Computed values

H2As2ZrO6 in P-3 by r²SCAN+D3(BJ) -> density 3.941 g/cm³, avg. NN distance rNN 1.647 angstrom, length of lattice vector a 5.428 angstrom, average bond length from As to its 4 closest atoms 1.632 angstrom
tetragonal PbAg2BeO4 in I-4, tetragonal by r2SCAN meta-GGA -> density 7.638 g/cm³, avg. NN distance rNN 1.881 angstrom, length of lattice vector a 5.126 angstrom, length of lattice vector c 8.206 angstrom, Pb-site bond length averaged over the 4 nearest neighbours 2.087 angstrom
monoclinic SnHf2S4Se2 in Cm, monoclinic by r²SCAN+D3(BJ) -> density 5.915 g/cm³, avg. NN distance rNN 2.567 angstrom, length of lattice vector a 19.20 angstrom, lattice constant b 3.684 angstrom, length of lattice vector c 6.047 angstrom, conventional-cell β 90.90 deg
rhombohedral TiMg2GeSe6 in R3, rhombohedral by r2SCAN meta-GGA -> density 4.728 g/cm³, avg. NN distance rNN 2.557 angstrom, length of lattice vector a 6.579 angstrom, length of lattice vector c 18.08 angstrom, Ti-site bond length averaged over the 6 nearest neighbours 2.555 angstrom
Rb2CAs2 in C2/m by r2SCAN meta-GGA -> density 3.124 g/cm³, avg. NN distance rNN 2.333 angstrom, length of lattice vector a 7.302 angstrom, lattice constant b 7.179 angstrom, length of lattice vector c 7.075 angstrom, conventional-cell β 107.4 deg
rhombohedral HgS in R3m, rhombohedral by r2SCAN meta-GGA -> density 7.413 g/cm³, avg. NN distance rNN 2.565 angstrom, length of lattice vector a 4.194 angstrom, length of lattice vector c 51.31 angstrom, Hg-site bond length averaged over the 4 nearest neighbours 2.568 angstrom [measured: HgS (phase not stated): density = 8.1 g/cm³]
cubic PdMoTi2 in Fm-3m, cubic by r2SCAN meta-GGA -> density 8.051 g/cm³, avg. NN distance rNN 2.713 angstrom, length of lattice vector a 6.265 angstrom, Ti-site bond length averaged over the 8 nearest neighbours 2.713 angstrom
CrPb2 in P6422 by DFT (PBEsol) -> density 10.52 g/cm³, avg. NN distance rNN 3.159 angstrom, length of lattice vector a 5.542 angstrom, length of lattice vector c 8.305 angstrom, Pb-site bond length averaged over the 10 nearest neighbours 3.201 angstrom
tetragonal MoW3 in P4/nmm, tetragonal by r2SCAN meta-GGA -> density 16.97 g/cm³, avg. NN distance rNN 2.739 angstrom, length of lattice vector a 3.164 angstrom, length of lattice vector c 12.66 angstrom, avg. 1NN shell distance (W site) 2.882 angstrom
orthorhombic Zn2MgSe3 in Pmn2_1, orthorhombic by r2SCAN meta-GGA -> density 4.545 g/cm³, avg. NN distance rNN 2.471 angstrom, length of lattice vector a 4.066 angstrom, lattice constant b 12.27 angstrom, length of lattice vector c 5.744 angstrom, Se-site bond length averaged over the 4 nearest neighbours 2.495 angstrom
orthorhombic CoSi in Pnma, orthorhombic by r2SCAN meta-GGA -> density 6.366 g/cm³, avg. NN distance rNN 2.265 angstrom, length of lattice vector a 5.249 angstrom, lattice constant b 2.892 angstrom, length of lattice vector c 5.981 angstrom, Co-site bond length averaged over the 10 nearest neighbours 2.481 angstrom [measured: CoSi (P213): density = 6.57 g/cm³]
tetragonal MgBeGeTe4 in I-4, tetragonal by HSE06 hybrid DFT -> density 4.822 g/cm³, avg. NN distance rNN 2.529 angstrom, length of lattice vector a 6.106 angstrom, length of lattice vector c 11.38 angstrom, Mg-site bond length averaged over the 4 nearest neighbours 2.811 angstrom
L12 Pt3Mn, +0.8% biaxial strain in the (110) plane by r2SCAN meta-GGA -> density 17.63 g/cm³, avg. NN distance rNN 2.746 angstrom, shortest Pt–neighbor distance in the first coordination shell 2.746 angstrom, first-shell Pt bond distance (max.) 2.786 angstrom, lattice strain perpendicular to the (110) planes -0.652 %
trigonal Ta3NaCs2O9 in P-3m1, trigonal by r2SCAN meta-GGA -> density 8.088 g/cm³, avg. NN distance rNN 2.190 angstrom, length of lattice vector a 5.747 angstrom, length of lattice vector c 7.002 angstrom, Cs-site bond length averaged over the 12 nearest neighbours 2.885 angstrom
Sc3RuGa2Al3 in P-62m by r2SCAN meta-GGA -> density 4.789 g/cm³, avg. NN distance rNN 2.658 angstrom, length of lattice vector a 6.634 angstrom, length of lattice vector c 4.151 angstrom, Ru-site bond length averaged over the 9 nearest neighbours 2.657 angstrom
rhombohedral YBa2SbO6 in R-3, rhombohedral by DFT (PBEsol) -> density 6.517 g/cm³, avg. NN distance rNN 2.201 angstrom, length of lattice vector a 5.939 angstrom, Y-site bond length averaged over the 6 nearest neighbours 2.206 angstrom
hexagonal Ag3Au in P6_3/mmc, hexagonal by r2SCAN meta-GGA -> density 12.43 g/cm³, avg. NN distance rNN 2.900 angstrom, length of lattice vector a 5.808 angstrom, length of lattice vector c 4.762 angstrom, Au-site bond length averaged over the 12 nearest neighbours 2.909 angstrom
tetragonal Fe2SrSiP in I4mm, tetragonal by r2SCAN meta-GGA -> density 5.215 g/cm³, avg. NN distance rNN 2.398 angstrom, length of lattice vector a 3.911 angstrom, length of lattice vector c 10.76 angstrom, Sr-site bond length averaged over the 22 nearest neighbours 3.432 angstrom
rhombohedral Ga3ScZn2O8 in R-3m, rhombohedral by r2SCAN meta-GGA -> density 5.682 g/cm³, avg. NN distance rNN 1.989 angstrom, length of lattice vector a 5.933 angstrom, length of lattice vector c 14.75 angstrom, Sc-site bond length averaged over the 6 nearest neighbours 2.083 angstrom
trigonal Ti6C in P-31m, trigonal by r2SCAN meta-GGA -> density 4.487 g/cm³, avg. NN distance rNN 2.104 angstrom, length of lattice vector a 5.148 angstrom, length of lattice vector c 4.823 angstrom, C-site bond length averaged over the 6 nearest neighbours 2.104 angstrom
trigonal Zr4TiS3Se7 in P3m1, trigonal by r²SCAN+D3(BJ) -> density 4.901 g/cm³, avg. NN distance rNN 2.612 angstrom, length of lattice vector a 3.707 angstrom, length of lattice vector c 30.22 angstrom, Ti-site bond length averaged over the 6 nearest neighbours 2.585 angstrom
orthorhombic SnZn3Ba2 in Pmm2, orthorhombic by DFT (PBEsol) -> density 5.642 g/cm³, avg. NN distance rNN 2.921 angstrom, length of lattice vector a 4.529 angstrom, lattice constant b 4.768 angstrom, length of lattice vector c 8.035 angstrom, Zn-site bond length averaged over the 3 nearest neighbours 2.633 angstrom
cubic Cu2Sr in Fd-3m, cubic by r2SCAN meta-GGA -> density 6.161 g/cm³, avg. NN distance rNN 2.892 angstrom, length of lattice vector a 7.736 angstrom, Cu-site bond length averaged over the 6 nearest neighbours 2.735 angstrom
tetragonal CoW in P4/mmm, tetragonal by r2SCAN meta-GGA -> density 15.69 g/cm³, avg. NN distance rNN 2.621 angstrom, length of lattice vector a 2.646 angstrom, length of lattice vector c 3.671 angstrom, Co-site bond length averaged over the 12 nearest neighbours 2.629 angstrom